Calculated properties

* Ag2HgMoS4 in I-42m: HSE06 calculated band-gap energy 0.00 eV
* CuTaF8 in P-1, no spin: r2SCAN+rVV10 ρ 5.03 g/cc, cohesive energy (E_coh) 4.63 eV/atom
* CuSnP in Pnma: HSE06+D3 ρ 6.41 g/cc
* LuYMn4 in F-43m: r2SCAN ρ 6.84 g/cc, formation energy with respect to competing phases 4 meV/atom, cohesive energy (E_coh) 3.66 eV/atom, density of states at the Fermi energy 0.61 per eV per atom
* In2Ge2S3 in P-3m1: r2SCAN+rVV10 ρ 4.58 g/cc, formation energy with respect to competing phases 198 meV/atom, cohesive energy (E_coh) 3.59 eV/atom, density of states at the Fermi energy 0.20 per eV per atom
* MnF3 in C2/c: r2SCAN+U magnetic moment 1.00 Bohr magnetons per atom
* L10 NiPt in P4/mmm, (001) surface: r2SCAN workfunction 4.24 eV
* Ra2TiO4 in P2_1/c: HSE06 Young's modulus calculated with HSE06 73 GPa, modulus of rigidity 28 GPa, K 61 GPa, minimum shear modulus 17.7 GPa, minimum lattice thermal conductivity 0.6 W/(m K)
* double perovskite Sr2NiIrO6 (10-1) surface in P2_1/c: r2SCAN+U specific surface energy 1.18 J/m²
* SrScZrN3 in P2/c: r2SCAN enthalpy of formation -1.74 eV/atom
* Fe2NiCu in P4/mmm: r2SCAN bulk elastic modulus 182 GPa
* CsIn4Bi3 in P-3m1: r2SCAN+rVV10 ρ 6.49 g/cc, formation energy with respect to competing phases 90 meV/atom, cohesive energy (E_coh) 2.51 eV/atom, density of states at the Fermi energy 0.23 per eV per atom
* Ti5Si2C3 in R-3m: r2SCAN ρ 4.46 g/cc, formation energy with respect to competing phases 13 meV/atom, cohesive energy (E_coh) 6.46 eV/atom, density of states at the Fermi energy 0.28 per eV per atom
* Ba2Ge (100) surface in Pnma: r2SCAN specific surface energy 0.51 J/m²
* PdIn (100) surface in P2_13: PBEsol workfunction 4.37 eV
* Ag2S in Cmcm: r2SCAN enthalpy of formation -0.12 eV/atom [experiment: Ag2S (α, orthorhombic, P21/c): formation enthalpy = -32.6 kJ/mol (298 K)]
* GeW2S6 in C2/m: r2SCAN+rVV10 atomic volume 19.0 Å^3/atom
* Ti3Mn4Ru2Ge3 in I4/mmm, double counting: fixed, bands: r2scan, kelvin: 600: r2SCAN+DMFT at 600 K with a fixed double counting, paramagnetic band gap of the paramagnetic state from DMFT 0.0 eV, DMFT long-time local moment along one axis in the paramagnetic state, maximum over sites 0.96 Bohr magnetons, maximum root-mean-square z component of the instantaneous local moment in DMFT 2.16 Bohr magnetons
* CaPd4Ga3 in P63/mmc: r2SCAN atomic volume 16.7 Å^3/atom
* Ta2Au2Ge in P4/m: r2SCAN atomic volume 17.4 Å^3/atom
* KBC2O6 (001) surface in C2: r2SCAN specific surface energy 0.40 J/m²
* Li2Pd(OH)6 in P-3, (10-11) surface: r2SCAN+rVV10 specific surface energy 0.51 J/m²
* NiIrTaTe2 in P6_3mc: r2SCAN+rVV10 enthalpy of formation -0.26 eV/atom
* V2MoO7 in P2_1: HSE06+D3 calculated direct band gap 2.14 eV, ρ 4.98 g/cc
* Ba6Si in P2_1/c: r2SCAN enthalpy of formation -0.17 eV/atom
* TiRu2 in P-1: r2SCAN magnetic moment 0.00 Bohr magnetons per atom
* BiCoGaO6 in P4_2nm: r2SCAN+U+rVV10 calculated band-gap energy 0.52 eV
* PtTi2Te4 in P2_1/m: r2SCAN+rVV10 ρ 7.47 g/cc, formation energy with respect to competing phases 101 meV/atom, cohesive energy (E_coh) 4.41 eV/atom, density of states at the Fermi energy 0.46 per eV per atom
* PbTiO3 in Pbcm: r2SCAN enthalpy of formation -2.49 eV/atom [experiment: PbTiO3 (macedonite, P4mm): formation enthalpy = -1198.7 kJ/mol (298.15 K)]
* Rb2TlInO4 in I-4: r2SCAN magnetic moment 0.00 Bohr magnetons per atom
* Ga4VO8 in C2/m: r2SCAN+U ρ 5.31 g/cc, formation energy with respect to competing phases 0 meV/atom
* UB2 in P6/mmm: r2SCAN (remark: the magnetic order is undecided) highest magnetic moment on any atom 1.02 Bohr magnetons, net magnetization 0.42 T, magnitude of the spin polarisation P at the Fermi energy 20 %, energetic preference for ferromagnetism over the lowest-lying alternative ordering 2 meV per magnetic atom